Compound  Space group  Case  Theory  Result
NbOsP  F-43m, no. 216  -  HSE06  computed minimum direct energy gap 2.274 eV; harmonic average of the effective mass of holes over crystal directions 0.466 m₀; modulus of rigidity (Hill average) 88.46 GPa; VRH-averaged elastic modulus E 236.3 GPa; elastic stiffness coefficient c11 330.3 GPa; elastic stiffness coefficient c12 194.2 GPa
MnNi₅  Cmmm, no. 65  +1.12% shear, axes [100] and [010]  optB86b-vdW  density of electronic states g(E) within roughly 0.2 eV on either side of the Fermi level 1.175 states/eV per atom; spin polarisation in the vicinity of the Fermi level -28.88 %; largest single-site spin moment (m_max) 3.163 μB